Simulation summary

Hg2TeO4 (P2/c)
functional: r²SCAN+D3(BJ)
mean Te–neighbor distance (4 nearest neighbors): 1.835 angstrom

IrCu3 (10-10) (P63/mmc), 4.5 Å thick
functional: r²SCAN
work function: 4.96 eV

YAuSi (P-62m)
functional: HSE
electronic density of states near the Fermi level (within about 0.2 eV): 0.130 states/eV per atom

HfSnGe2O8 (100) (Imm2), 9.8 Å thick
functional: HSE
mean nearest-neighbour (NN) spacing: 1.876 angstrom
film thickness t from the outermost nuclear positions: 9.022 angstrom
separation of the closest pair of atoms: 1.775 angstrom

CoPt3Ni2 (100) (C2/m), 19.4 Å thick
functional: HSE
electronic density of states near the Fermi level (within about 0.2 eV): 0.240 states/eV per atom
spin polarisation in the vicinity of the Fermi level: 5.54 %
maximum atom-resolved spin moment: 2.445 Bohr magnetons

Nb5TiC6 (C2/m)
functional: r²SCAN
lattice constant a: 5.463 angstrom
b-axis lattice constant: 9.456 angstrom
cell length c: 5.458 angstrom
ρ_calc: 7.302 g/cc
mean nearest-neighbour (NN) spacing: 2.212 angstrom
conventional unit-cell parameter β: 109.5 degrees

1T-Ta2CS2, nanosheet, 1L
functional: HSE06+D3(BJ)
calculated energy gap: 0.00 eV

TaCo (10-10) (P63/mmc), 4.3 Å thick
functional: HSE
calculated energy gap: 0.00 eV

CaSn2S3 (I4/mmm)
functional: GGA-PBEsol
calculated HOMO-LUMO gap: 0.065 eV
calculated widest gap in the density of states around EF: 0.203 eV

Ti4Fe2As3 (010) (Amm2), 11.1 Å thick
functional: r²SCAN
remark: doubtful
mean nearest-neighbour (NN) spacing: 2.499 angstrom
film thickness t from the outermost nuclear positions: 10.11 angstrom
separation of the closest pair of atoms: 2.379 angstrom

chalcopyrite AgGaS2, Te at the Ag position, 25% Te-doped
functional: RS-DDH
remark: doubtful
calculated widest gap in the density of states around EF: 0.790 eV
experiment: undoped AgGaS2 (I-42d): band gap 2.64 eV (300 K, direct, absorption)

Sr2Pt3AgAl4 (P-4m2), neutral Al vacancy (site 2 of 3), pure-element reservoirs, 30-atom supercell
functional: HSE
remark: doubtful: it includes the strain energy of another functional's geometry
formation energy E_f: 2.08 eV

Cd3S2Se (Immm), neutral Cd vacancy (site 1 of 2), pure-element reservoirs, 30-atom supercell
functional: r²SCAN
formation energy E_f: 2.89 eV

Mg2Y3In (P4/mmm)
functional: HSE
calculated energy gap: 0.00 eV

Ca2PdAu, (010)-oriented slab, ~9 Å thick, indexed on the ordered crystal's axes, outermost Au replaced by Cu
functional: GGA-PBEsol
mean nearest-neighbour (NN) spacing: 2.753 angstrom
thickness between the outermost atoms: 6.669 angstrom
distance from a substituent to the closest unsubstituted atom of the slab: 2.552 angstrom

FeSeO4 (Pmn21), N substituting for O (site 1 of 3), 6.25% N
functional: r²SCAN+rVV10
remark: not the ground state
total magnetization of the cell: 17 Bohr magnetons
maximum atom-resolved spin moment: 3.737 Bohr magnetons